Simulation summary

When CoNiTe$_{2}$O$_{2}$ [P4mm] (+1.2% isotropic strain within the (001) plane) is calculated with LDA+U, the average DOS within approximately ±0.2 eV of the Fermi level is 0.691 states/eV per atom, the spin polarisation in the vicinity of the Fermi level is -21.38 % and the maximum atom-resolved spin moment is 2.274 Bohr magnetons.
When CaAg$_{2}$Ga$_{3}$ [P6/mmm] (in the CaPd$_{2}$Ga$_{3}$ lattice) is calculated with HSE12+SOC (remark: doubtful: the k-mesh, or the interpolation on it, may be too coarse), the average DOS within approximately ±0.2 eV of the Fermi level is 0.227 states/eV per atom.
We ran SCAN+rVV10 on CsAgAsCl6 [C2] (-0.5% uniaxial strain along [001]) (remark: doubtful: the average over energy may be far from the value at the Fermi level itself, and can even change the other way) and found that its average DOS within approximately ±0.2 eV of the Fermi level is 0.577 states/eV per atom.
We ran mBEEF on CoBiSe [Pmn2$_{1}$] and found that its average DOS within approximately ±0.2 eV of the Fermi level is 0.263 states/eV per atom.
We ran WC on HfTiCN [Pmma] and found that its average DOS within approximately ±0.2 eV of the Fermi level is 0.428 states/eV per atom.
When RePd$_{2}$PtO$_{6}$ [Cmmm] is calculated with PBEsol+SOC, the average DOS within approximately ±0.2 eV of the Fermi level is 0.614 states/eV per atom.
We ran MS1 on HfTa$_{2}$Ru$_{3}$ [P4/mmm] (in the HfZr$_{2}$Ru$_{3}$ lattice) and found that its average DOS within approximately ±0.2 eV of the Fermi level is 1.299 states/eV per atom.
When CaGe2Zn2 [I4/mmm] is calculated with DFT (LDA), the average DOS within approximately ±0.2 eV of the Fermi level is 0.338 states/eV per atom.
We ran WC on orthorhombic CoP and found that its average DOS within approximately ±0.2 eV of the Fermi level is 0.539 states/eV per atom.
When Hf$_{3}$Mn$_{2}$Pd [P4/mmm] is calculated with BLYP, the average DOS within approximately ±0.2 eV of the Fermi level is 0.490 states/eV per atom.
When HfIrRhSn [I$\bar{4}$m2] is calculated with DFT-PBEsol, the average DOS within approximately ±0.2 eV of the Fermi level is 0.397 states/eV per atom, the Fermi-surface average of v$_{F}$ is 2.482 10⁵ m/s, the shear modulus (VRH average) is 77.86 GPa, the Hill Young's modulus E$_{H}$ is 208.2 GPa, the elastic modulus C$_{11}$ is 272.6 GPa and the elastic modulus C$_{12}$ is 177.1 GPa.
When LaCuGa$_{2}$Al [I$\bar{4}$m2] (in the LaAgGa$_{2}$Al lattice) is calculated with BEEF-vdW, the average DOS within approximately ±0.2 eV of the Fermi level is 0.298 states/eV per atom.
When Au$_{3}$SbSe$_{4}$ [P$\bar{4}$3m] is calculated with TASK, the average DOS within approximately ±0.2 eV of the Fermi level is 0.691 states/eV per atom.
We ran BLYP on Zr4PdZn [P4/mmm] and found that its average DOS within approximately ±0.2 eV of the Fermi level is 0.695 states/eV per atom.
When PtCoO2 [R-3m] (+2.4% biaxial strain in the (0001) plane, other dimensions held) is calculated with SCAN (remark: doubtful: the average over energy may be far from the value at the Fermi level itself, and can even change the other way), the average DOS within approximately ±0.2 eV of the Fermi level is 0.121 states/eV per atom.
We ran MS2 on CaAuCu4 [F-43m] and found that its average DOS within approximately ±0.2 eV of the Fermi level is 0.467 states/eV per atom.